Calculated properties

[r²SCAN] monoclinic SnHgCu2Se2S2 in C2, monoclinic: DOS-weighted average phonon frequency ω_av = 152 cm⁻¹, Θ_D from the first moment of the phonon DOS = 292 K, largest gap in the vibrational density of states (VDOS) = 32 cm⁻¹, zero-point energy = 28.3 meV per atom, heat capacity per unit mass at constant volume and 298 K = 0.282 J g⁻¹ K⁻¹
[r²SCAN] orthorhombic Cd2SeO3F2 in Pnma, orthorhombic: average frequency weighted by the Cd partial VDOS = 130 cm⁻¹, average frequency weighted by the Se partial VDOS = 257 cm⁻¹, average frequency weighted by the O partial VDOS = 420 cm⁻¹, average frequency weighted by the F partial VDOS = 254 cm⁻¹
[r2SCAN+rVV10] monoclinic ordered ZrSe1.5S1.5 in Pm, monoclinic: average frequency weighted by the Zr partial VDOS = 187 cm⁻¹, average frequency weighted by the Se partial VDOS = 158 cm⁻¹, average frequency weighted by the S partial VDOS = 245 cm⁻¹
[r²SCAN] Ag2Mn2AlS6 in C2/m: DOS-weighted average phonon frequency ω_av = 196 cm⁻¹, Θ_D from the first moment of the phonon DOS = 375 K, largest gap in the vibrational density of states (VDOS) = 0 cm⁻¹, zero-point energy = 36.4 meV per atom, heat capacity per unit mass at constant volume and 298 K = 0.461 J g⁻¹ K⁻¹
[r²SCAN] Ba2SiN2 in Cmce: average frequency weighted by the Ba partial VDOS = 89 cm⁻¹, average frequency weighted by the Si partial VDOS = 343 cm⁻¹, average frequency weighted by the N partial VDOS = 377 cm⁻¹
[r²SCAN] monoclinic CuRb3O2 in P21/c, monoclinic: average frequency weighted by the Rb partial VDOS = 82 cm⁻¹, average frequency weighted by the Cu partial VDOS = 177 cm⁻¹, average frequency weighted by the O partial VDOS = 302 cm⁻¹
[r2SCAN+U] triclinic WCrMg2O6 in P1, triclinic: average frequency weighted by the Mg partial VDOS = 328 cm⁻¹, average frequency weighted by the Cr partial VDOS = 310 cm⁻¹, average frequency weighted by the W partial VDOS = 187 cm⁻¹, average frequency weighted by the O partial VDOS = 462 cm⁻¹
[r²SCAN] B2 AlIr in Pm-3m, cubic: average frequency weighted by the Ir partial VDOS = 139 cm⁻¹, average frequency weighted by the Al partial VDOS = 325 cm⁻¹
[r²SCAN] LiScSiO4 in Pnma: average frequency weighted by the Li partial VDOS = 309 cm⁻¹, average frequency weighted by the Sc partial VDOS = 289 cm⁻¹, average frequency weighted by the Si partial VDOS = 586 cm⁻¹, average frequency weighted by the O partial VDOS = 487 cm⁻¹
[r²SCAN] triclinic Er2(SeO3)3 (erbium selenite) in P-1, triclinic: average frequency weighted by the Er partial VDOS = 131 cm⁻¹, average frequency weighted by the Se partial VDOS = 265 cm⁻¹, average frequency weighted by the O partial VDOS = 429 cm⁻¹
[r²SCAN] monoclinic TaNa5O5 in C2/c, monoclinic: average frequency weighted by the Na partial VDOS = 214 cm⁻¹, average frequency weighted by the Ta partial VDOS = 182 cm⁻¹, average frequency weighted by the O partial VDOS = 409 cm⁻¹
[r²SCAN] orthorhombic SrGe2B2O8 in Pnma, orthorhombic: average frequency weighted by the Sr partial VDOS = 132 cm⁻¹, average frequency weighted by the Ge partial VDOS = 312 cm⁻¹, average frequency weighted by the B partial VDOS = 814 cm⁻¹, average frequency weighted by the O partial VDOS = 525 cm⁻¹
[r2SCAN+rVV10] orthorhombic KHgC2N2I in Cmcm, orthorhombic: average frequency weighted by the K partial VDOS = 96 cm⁻¹, average frequency weighted by the Hg partial VDOS = 68 cm⁻¹, average frequency weighted by the C partial VDOS = 666 cm⁻¹, average frequency weighted by the N partial VDOS = 502 cm⁻¹, average frequency weighted by the I partial VDOS = 62 cm⁻¹
[r²SCAN] hexagonal Fe3Y in P63/mmc, hexagonal: average frequency weighted by the Y partial VDOS = 146 cm⁻¹, average frequency weighted by the Fe partial VDOS = 178 cm⁻¹
[r²SCAN] orthorhombic AlCa3As3 in Pnma, orthorhombic: average frequency weighted by the Ca partial VDOS = 169 cm⁻¹, average frequency weighted by the Al partial VDOS = 273 cm⁻¹, average frequency weighted by the As partial VDOS = 145 cm⁻¹
[r2SCAN+rVV10] tetragonal BaSi2As2 in P42mc, tetragonal: average frequency weighted by the Ba partial VDOS = 78 cm⁻¹, average frequency weighted by the Si partial VDOS = 316 cm⁻¹, average frequency weighted by the As partial VDOS = 156 cm⁻¹
[r²SCAN] RbZn4P3 in P4/mmm: average frequency weighted by the Rb partial VDOS = 66 cm⁻¹, average frequency weighted by the Zn partial VDOS = 126 cm⁻¹, average frequency weighted by the P partial VDOS = 248 cm⁻¹
[r²SCAN] YScSi2O7 in C2: average frequency weighted by the Y partial VDOS = 188 cm⁻¹, average frequency weighted by the Sc partial VDOS = 289 cm⁻¹, average frequency weighted by the Si partial VDOS = 588 cm⁻¹, average frequency weighted by the O partial VDOS = 495 cm⁻¹
[r²SCAN] tetragonal ordered Cd0.2Zn0.8Se in I-4m2, tetragonal: average frequency weighted by the Cd partial VDOS = 103 cm⁻¹, average frequency weighted by the Zn partial VDOS = 144 cm⁻¹, average frequency weighted by the Se partial VDOS = 157 cm⁻¹
[r2SCAN+U] Ba2HfMoO6 in I4/mmm: average frequency weighted by the Ba partial VDOS = 106 cm⁻¹, average frequency weighted by the Hf partial VDOS = 166 cm⁻¹, average frequency weighted by the Mo partial VDOS = 251 cm⁻¹, average frequency weighted by the O partial VDOS = 386 cm⁻¹
[r2SCAN+rVV10] monoclinic AuCsSe3 in C2/c, monoclinic: average frequency weighted by the Cs partial VDOS = 52 cm⁻¹, average frequency weighted by the Au partial VDOS = 78 cm⁻¹, average frequency weighted by the Se partial VDOS = 134 cm⁻¹
[r²SCAN] Cu3PSe2S2 in Pmn21: average frequency weighted by the Cu partial VDOS = 121 cm⁻¹, average frequency weighted by the P partial VDOS = 337 cm⁻¹, average frequency weighted by the Se partial VDOS = 159 cm⁻¹, average frequency weighted by the S partial VDOS = 268 cm⁻¹
[r2SCAN+rVV10] orthorhombic ZnBaGeSe4 in Ama2, orthorhombic: average frequency weighted by the Ba partial VDOS = 82 cm⁻¹, average frequency weighted by the Zn partial VDOS = 141 cm⁻¹, average frequency weighted by the Ge partial VDOS = 205 cm⁻¹, average frequency weighted by the Se partial VDOS = 139 cm⁻¹
[r²SCAN] α-lithium iodate: average frequency weighted by the Li partial VDOS = 336 cm⁻¹, average frequency weighted by the I partial VDOS = 195 cm⁻¹, average frequency weighted by the O partial VDOS = 409 cm⁻¹
[r²SCAN] tetragonal NiTa4P in P4/mcc, tetragonal: average frequency weighted by the Ta partial VDOS = 131 cm⁻¹, average frequency weighted by the Ni partial VDOS = 250 cm⁻¹, average frequency weighted by the P partial VDOS = 329 cm⁻¹
[r2SCAN+rVV10] trigonal Bi2Hg in P-3m1, trigonal: average frequency weighted by the Hg partial VDOS = 48 cm⁻¹, average frequency weighted by the Bi partial VDOS = 68 cm⁻¹
[r2SCAN+rVV10] Hg4TeS3 in Pmn21: average frequency weighted by the Hg partial VDOS = 55 cm⁻¹, average frequency weighted by the Te partial VDOS = 112 cm⁻¹, average frequency weighted by the S partial VDOS = 234 cm⁻¹
[r²SCAN] fergusonite neodymium niobate: average frequency weighted by the Nd partial VDOS = 143 cm⁻¹, average frequency weighted by the Nb partial VDOS = 263 cm⁻¹, average frequency weighted by the O partial VDOS = 428 cm⁻¹
[r²SCAN] rhombohedral RhInSr3O6 in R-3c, rhombohedral: average frequency weighted by the Sr partial VDOS = 145 cm⁻¹, average frequency weighted by the In partial VDOS = 170 cm⁻¹, average frequency weighted by the Rh partial VDOS = 260 cm⁻¹, average frequency weighted by the O partial VDOS = 390 cm⁻¹
[r²SCAN] La2ZnRhO6 in P21/c: DOS-weighted average phonon frequency ω_av = 294 cm⁻¹, Θ_D from the first moment of the phonon DOS = 565 K, largest gap in the vibrational density of states (VDOS) = 35 cm⁻¹, zero-point energy = 54.7 meV per atom, heat capacity per unit mass at constant volume and 298 K = 0.380 J g⁻¹ K⁻¹
[r²SCAN] NdP5 in P21/m: DOS-weighted average phonon frequency ω_av = 265 cm⁻¹, Θ_D from the first moment of the phonon DOS = 509 K, largest gap in the vibrational density of states (VDOS) = 77 cm⁻¹, zero-point energy = 49.4 meV per atom, heat capacity per unit mass at constant volume and 298 K = 0.426 J g⁻¹ K⁻¹
[r2SCAN+rVV10] monoclinic K3BAs2 in C2/c, monoclinic: average frequency weighted by the K partial VDOS = 103 cm⁻¹, average frequency weighted by the B partial VDOS = 542 cm⁻¹, average frequency weighted by the As partial VDOS = 123 cm⁻¹